Si2H6* dissociating into SiH3SiH2* and H* on Ni/Si-terminated NiSi (111) precovered with 1.9 1-dimethylamino-2-propoxide per square nanometre, 1.54 nm² cell, dmap: 1-dimethylamino-2-propoxide; r2SCAN+rVV10//rev-vdW-DF2 (remark: the same calculation in rev-vdW-DF2 missed its lab check on clean surfaces' barriers; the layer has a lower arrangement that the search missed; the surface itself rearranges; the clean surface's cell may differ in width; the clean surface's value is doubtful); transition-state destabilisation relative to the clean surface, both energies referenced to the gas (positive = less stable) 0.14 eV
ordered Hf0.5Zr0.5O2 in No. 7, tungsten dopant on a hafnium site next to an aluminum dopant on a zirconium site, polar orthorhombic phase, Hf and Zr in alternate (001) planes, charge -3, spin 1, about C1 symmetry, nucleus: O with 1 Hf at 2.03 Å, 1 Zr at 2.08 Å and 1 W at 2.10 Å, 2.1 Å from the atom with the most spin; DD-PBE0 on HSE06 geometries (remark: the sign means little, as η is near 1); ¹⁷O nuclear quadrupole coupling e²Qq/h -2.45 MHz
amorphous In-Ga-Zn oxide (In:Ga:Zn = 2:1:3), In atom (with a share of the trapped electrons; neighbours O at 2.16, 2.20, 2.25 and 2.29 Å; nearest metal Ga at 2.70 Å; 5.56 Å from the defect) at an O vacancy holding one H (charge -1; as H on metal; the missing O was bonded to 2 In, 1 Ga and 1 Zn; nearest metals In at 2.0 Å, In at 2.2 Å, Zn at 2.5 Å, Ga at 3.0 Å and Zn at 3.1 Å); LAK ΔSCF on r2SCAN geometries (remark: not checked against measurements; a learned potential made the glass; metals trap two of the electrons, and in HSE06 such forms are almost never as stable as charge +1; without the cell's charged background, about 0.2 eV higher per unit of positive charge); ΔEB(In 3d) with respect to the pristine-film In average -0.35 eV
HfS2 in No. 164, 1T polytype, in tension along [0001], other stresses relaxed; r2SCAN+rVV10; gap between the layers (at 10% tensile strain) 3.569 Å; gap between the layers (at 12.5% tensile strain) 3.717 Å; gap between the layers (at 15% tensile strain) 3.865 Å
single O atom inserted into amorphous Ru72B28, mean over cells; r2SCAN on a learned potential's geometries (remark: a learned potential made the glass; too high, as those sites weren't relaxed in DFT); median ΔE_site of the other sites above the global-minimum site 1.68 eV
monoclinic HfO2 in No. 14, zirconium dopant on a hafnium site next to a silicon dopant on a hafnium site, charge +1, spin 1/2, about C1 symmetry, nucleus: Zr with 7 O at 2.01 to 2.52 Å, part of the defect, 4.1 Å from the atom with the most spin; HSE06 hybrid DFT (remark: the isotropic part lacks core polarization); axial hyperfine parameter b of ⁹¹Zr (defined by A∥ = a + 2b) -0.63 MHz
4H-SiC in No. 186, fluorine at an interstitial site next to a chlorine dopant on a carbon site, on the quasi-cubic site of C, net spin 0 μB at charge +2 and 1 μB at charge +1; HISS (remark: such values missed their lab check); PL FWHM (0 K, electron capture, initial charge +2) 0.28 eV; 0 K emission peak width (FWHM) for capture of a VBM hole by the +1 charge state 0.49 eV
cubic AlSb, copper dopant on an aluminum site; HSE06 hybrid DFT (remark: this method missed its lab check on levels); zero-phonon line (ZPL) for electron capture at q = -1 1.11 eV; E_rel (e⁻ capture at q = -1) 0.13 eV; average vibrational quantum for electron capture by a centre of charge -1 31 meV; HR factor S, lower limit (e⁻ capture, charge state -1) 4.0; configuration-coordinate crossing-point barrier for electron capture by the -1 charge state 1.94 eV; PL band maximum ħω_max for radiative capture of a CBM electron in charge state -1 0.99 eV
layered hexagonal (held flat) AlN with Zn on 25% of the cation sites and Sn on 25% of the cation sites, stress-free, one quasi-random Al24Zn12Sn12N48 cell; r2SCAN+rVV10 (remark: not checked against measurements); energy relative to the wurtzite phase 293.7 meV per formula unit
the gas-phase dissociative electron attachment e⁻ + Hf(iPr)(NMe2)3 → Hf(iPr)(NMe2)2 + NMe2⁻; ωB97M-V//ωB97X-D3(BJ) (remark: not checked against measurements); thermochemical threshold Eth(0 K) 3.86 eV
reactant adduct in the vapor-phase ligand-exchange step CuI + SiCl4 → CuCl + SiCl3I, singlet; ωB97X-D3(BJ); S_rel (298 K, 1 bar, separated reactants as zero) -129.0 J/(mol K); net Hirshfeld charge on the first reactant moiety -0.21 e
monoclinic ZrO2, niobium dopant on a zirconium site next to a germanium dopant on a zirconium site, charge -2, spin 1/2, about C1 symmetry, nucleus: O with 1 Nb at 2.15 Å and 3 Zr at 2.17 to 2.28 Å, 2.15 Å from the atom with the most spin; HSE06 hybrid DFT; Fermi contact hyperfine coupling a_iso of ¹⁷O 1.56 MHz; A_dip(¹⁷O) (A∥ = A_iso + 2A_dip) -3.25 MHz; ¹⁷O nuclear quadrupole coupling e²Qq/h -1.07 MHz; quadrupole asymmetry parameter 0.71; ∫(ρ↑ − ρ↓) dV over the atom's Voronoi cell 0.027 electrons; atomic p spin population ρp (PAW sphere) 0.005 electrons